DFT results

According to PBE+rVV10L, orthorhombic BiLi₂S₄Sb (#51) (at p = 1 GPa) has a computed band gap of 0.00 eV.
According to optB88-vdW, monoclinic PtS₄Zr (#12) (-0.8% uniaxial deformation along [001]) has a mean electron effective mass of 0.39 m_e.
According to PBEsol, HfCoNiSi2 (P4/nmm) has a volume of 13.1 Å³/atom.
At the PBE level, monoclinic HgMgO₈W₂ (#3) shows a hole mass (harmonic mean over directions) of 2.057 m_e.
At the PBEsol level, rhombohedral HgP₂Rb₄ (#166) shows a bulk modulus of 16 GPa.
At the vdW-DF-cx level, cubic Cr₃GaO (#221) (at p = 10 GPa) shows a density of states within about 0.2 eV of the Fermi level of 0.879 states/eV per atom.
According to PBE, rock-salt FNa (#225) (+2% uniaxial deformation along [110], cell otherwise fixed) has a lowest optical phonon at the zone centre (negative if imaginary) of 205.5 cm⁻¹.
According to PBEsol, monoclinic AlCo₂CuO₄ (#12) (+1.5% (001) biaxial strain, out-of-plane dimension fixed) has a density of states within about 0.2 eV of the Fermi level of 0.346 states/eV per atom, an energy relative to the unstrained cell of 6.560 meV/atom and a mean in-plane stress, positive in tension of 7.212 GPa.